DFT results

- CoGa2 (space group #123): HSE06 hybrid DFT calculated band-gap energy 0.00 eV
- Co3CuNbTa (space group #160): r2SCAN meta-GGA calculated band-gap energy 0.00 eV
- Cu2HgSeSnTe3 (space group #8): HSE06 hybrid DFT (remark: doubtful: it includes the strain energy of another functional's geometry) enthalpy of formation -0.29 eV per atom
- AsB4InPSb3 (space group #1): r2SCAN meta-GGA average volume per atom 18.1 Å3/atom
- Cd2HgSSe2 (space group #36): SevenNet-l3i5 (machine-learned potential) lowest optical phonon frequency at Γ (imaginary shown as negative) 29.22 cm-1
- HfZr3Si8 (space group Pm): r²SCAN+D3(BJ)-ATM (remark: doubtful: it includes the strain energy of another functional's geometry) energy difference ΔE with respect to the Cm ordered configuration 0.007 meV per atom
- LaPdGa (space group P-6m2): HSE06 hybrid DFT calculated band-gap energy 0.00 eV
- Sn3GaN (space group Cmcm): r2SCAN meta-GGA average volume per atom 20.7 Å3/atom
- NiAg8In5 (space group Amm2), -1.5% biaxial strain in the (001) plane: WC density of electronic states g(E) within roughly 0.4 eV on either side of the Fermi level 0.334 states/eV per atom
- CuLa2Sn6 (space group #38): DFT (PBEsol) average volume per atom 26.1 Å3/atom
- Mo3Nb4W2 (space group #164), under biaxial strain of +1% in the (0001) plane: PET-OMat-S (machine-learned potential) average volume per atom 17.0 Å3/atom
- FeNi2O6Rh (space group #146), ordering with R3 symmetry, 100% of pairs unlike: DFT (PBEsol) net magnetization 0.29 μ_B/atom
- Ti2GaC MAX phase (space group P63/mmc), +1.2% uniaxial strain along [0001]: r2SCAN meta-GGA mean ε_trans -0.200 %
- NbS2Se2Sn (space group #164), +1% biaxial (0001) strain at constant perpendicular cell length: rev-vdW-DF2 density of electronic states g(E) within roughly 0.2 eV on either side of the Fermi level 0.394 states/eV per atom, ΔE vs. the undeformed cell 2.032 meV per atom, mean in-plane stress (negative in compression) 1.574 GPa
- WRu2Ni (space group P4/mmm): rMS-RPBEl average volume per atom 13.3 Å3/atom
- ordered Hf0.75Zr0.25Se0.75Te1.25 (space group #156), external pressure of 1 GPa: HSE06+D3(BJ) density of electronic states g(E) within roughly 0.4 eV on either side of the Fermi level 0.162 states/eV per atom